First-principles data

| formula | system | theory | remark | result |
|---|---|---|---|---|
| amorphous phase of Mo₃₆Si₅₄N₁₀ | generated by melt quenching | r2SCAN on PBEsol geometries | a learned potential made the glass | electronic density of states at the Fermi energy 0.38 states/(eV atom) |
| Si | yttrium interstitial defect, charge +3, atom: Y with 10 Si at 2.60 to 2.86 Å, part of the defect | HSE06 ΔSCF on r2SCAN geometries | such values missed their lab check, which had only other elements; one k-point can split like atoms by about 0.3 eV | Y 3d core-level shift with respect to Y_Si in the -1 charge state 0.49 eV |
| bare Rh(111) | surface Rh atom (bonded to 9 Rh, and to O of the adsorbate; level with the adsorbate-free surface's top heavy atom; one of 3 alike) beside the adsorbed product of the step Cu(acac)2 → Cu(acac)* + acac*, coverage 1.01 per nm² | r2SCAN on r2SCAN+rVV10 geometries | the product may have lower forms | Rh Bader charge (ground state) 0.16 e; q_Bader(Rh) with the core hole (hole charge included) 0.02 e; difference between the highest and lowest initial-state Rh 3d5/2 shifts of like atoms 0.25 eV |
| α-cristobalite SiO₂(101) slab bearing 4.9 single silanols (≡Si-OH) per square nanometer of surface | gain peak (mostly the O-H stretch of OH bonded to Si) in the infrared difference spectrum (after less before, reacting groups only, field normal to the surface, 20 cm-1 line width) of the step Mg-O-H* + HfCl4 → Mg-O-HfCl3* + HCl (earlier: MgCp2 binds at O-H and loses Cp as CpH, then H2O replaces the grafted group's Cp with OH, releasing CpH), supercell cross-section 1.6 nm² | r2SCAN+rVV10 | not checked against measurements; other bonds also changed, which the equation doesn't show; the product may have lower forms | per-cell gain in infrared absorption intensity, given as that of one equally tall line 13 km/mol |
| quartz-type GeO₂ | complex of an yttrium-for-germanium substitution and a hydrogen interstitial defect, charge +1, spin 1/2, about C1 symmetry, nucleus: Ge with 4 O at 1.72 to 1.79 Å, 1.79 Å from the atom with the most spin | HSE06 hybrid DFT | a lower, rearranged state exists; the isotropic part lacks core polarization | isotropic component of the germanium-73 hyperfine tensor 24.7 MHz; ⁷³Ge anisotropic hf coupling A_aniso (A∥ = A_iso + 2A_aniso) 0.47 MHz |
| InGaZnO₄ (space group R3m) doped with 1.4×10²¹ cm⁻³ Re on 11.1% of the Zn sites | layer-segregated Ga–Zn crystal, periodic neutral dopants, host r2SCAN lattice, Wyckoff site symmetry 1, SOC off | LAK on r2SCAN geometries | not checked against measurements; another form is close in energy, and other methods may prefer it | calculated Ē(second-lowest majority-spin Re d gap level) − E_VBM 1.21 eV; calculated bottom of the second-lowest majority-spin Re d level in the gap (above the valence band edge) 1.20 eV; calculated top of the second-lowest majority-spin Re d level in the gap (above the valence band edge) 1.23 eV; occupancy of the second-lowest-lying majority-spin Re d gap state 100 %; share on Re of the second-lowest majority-spin Re d level in the gap 66 % |
| reactant complex (RC) for the ligand-exchange reaction Ga(C₂H₅)(CH₃)₂ + Zn(C₂H₅)₂ → Ga(C₂H₅)₂(CH₃) + Zn(C₂H₅)(CH₃) in the gas phase | singlet state | PW6B95-D3(BJ)//ωB97X-D3(BJ) | not checked against measurements | ΔH(298 K) relative to separated reactants -31.0 kJ/mol |
| F₂ precursor or reactant on an unpassivated β-Si₃N₄(0001) surface | coverage 0.67 per nm², reacted: split into 2 × F (on Si), 1 F-F bond opened | rev-vdW-DF2//r2SCAN+rVV10 | not checked against measurements; the surface is metastable, as it has a lower form | adsorption energy with surface reaction, referenced to the gas-phase molecule (exothermic negative) -8.37 eV |